{"compound": "Sc8SnGe3Se4", "space_group": "R-3m", "method": "PBEsol", "DOS within ~0.4 eV of E_F [states/eV per atom]": 0.322, "ΔE_mix vs. R-3m Sc2GeSe and R-3m Sc2SnSe [meV per atom]": 14.12}
{"compound": "AlPtHf", "space_group": "P-62c", "method": "r2SCAN+D3(BJ)-ATM", "DOS within ~0.4 eV of E_F [states/eV per atom]": 0.359}
{"compound": "Co2RhHf3", "space_group": "P4/mmm", "system": "Al substituting for Co, sublattice concentration 1/8", "method": "PBEsol", "DOS within ~0.4 eV of E_F [states/eV per atom]": 0.870, "spin polarization around the Fermi energy [%]": -0.84}
{"compound": "Bi5La3Mg", "space_group": "P6_3/mcm", "method": "LDA", "DOS within ~0.4 eV of E_F [states/eV per atom]": 0.573}
{"compound": "GaMnGe", "space_group": "P4/nmm", "method": "PBEsol", "DOS within ~0.4 eV of E_F [states/eV per atom]": 0.590, "spin polarization around the Fermi energy [%]": -39.09, "largest on-site spin moment [μ_B]": 1.787, "measured": "ordered moment 1.66 μB (Cu2Sb type, for Mn, M(I) site)"}
{"compound": "La9In3C2", "space_group": "P-3m1", "system": "neutral N interstitial, 28-atom cell", "method": "HSEsol", "DOS within ~0.4 eV of E_F [states/eV per atom]": 0.481}
{"compound": "Sc4C2SbAs", "space_group": "Amm2", "method": "PBEsol", "DOS within ~0.4 eV of E_F [states/eV per atom]": 0.294}
{"compound": "Ag4ScLuO8", "space_group": "I-4", "method": "r2SCAN", "DOS within ~0.4 eV of E_F [states/eV per atom]": 0.514, "ΔE_mix vs. I41/a ScAg2O4 and I41/a LuAg2O4 [meV per atom]": 1.529}
{"compound": "Ga4CoRh2La", "space_group": "R-3m", "system": "neutral antisite Ga on the La sublattice, 32-site supercell", "method": "r2SCAN+SOC", "DOS within ~0.4 eV of E_F [states/eV per atom]": 0.510}
{"compound": "RhV", "space_group": "P4/mmm", "system": "Ge substituting for Rh, sublattice concentration 1/16", "method": "r2SCAN-L", "DOS within ~0.4 eV of E_F [states/eV per atom]": 1.022}
{"compound": "AlZnCu2Se4", "space_group": "I-42m", "system": "neutral vacancy on the Zn sublattice, 32-site supercell", "method": "PBEsol", "DOS within ~0.4 eV of E_F [states/eV per atom]": 0.563}
{"compound": "SnHgCu2SeTe3", "space_group": "Cm", "method": "GAM", "DOS within ~0.4 eV of E_F [states/eV per atom]": 0.143}